Compound; Case; Method; Remark; CBM weight on Mn [%]; Energy of the minority-spin conduction band edge relative to the majority-spin edge [eV]
tetragonal SnO₂ (P42/mnm) with 4.17% of the Sn atoms replaced by Mn (1.1×10²¹ cm⁻³); periodic array of neutral dopants, at the undoped r2SCAN lattice, no spin-orbit coupling; HSE06 on r2SCAN geometries; not checked against measurements; 2.3; 0.022